{"compound": "SiO2 on Si(111)", "system": "Si atom (bonded to 3 O at 1.61 to 1.63 Å and 1 Si at 2.48 Å; 1.2 Å from the defect's centre; 2.1 Å into the amorphous SiO2 from the interface) at an O vacancy (charge 0; 1.0 Å into the amorphous SiO2 from the interface) in a stack", "method": "HSE06 ΔSCF", "remark": "atoms' shifts narrowly missed their lab check; one small model of the interface; the frozen core made Si's shifts 12% too large in test molecules", "defect-induced shift in the Si 2p binding energy of the same atom [eV]": -0.71}